ZnAs (100) [Pbca] covered by Pd7Se2 (10-1) [P2_1/c] was studied in r²SCAN+rVV10, where its shortest distance across equals 2.42 Å and its interface dipole equals -0.17 eV.